Computed values

Q: What does rev-vdW-DF2 give for Ru(PF3)5* → Ru(PF3)4* + PF3* on NH/Ru(0001) (NH precoverage = 5.7 nm⁻²) (surface cell area 1.59 nm²) (remark: this method missed its lab check on clean surfaces' barriers; only an estimate, as no saddle converged; the clean surface's value is doubtful)?
A: The TS energy shift, covered minus clean surface, gas-referenced is 0.53 eV.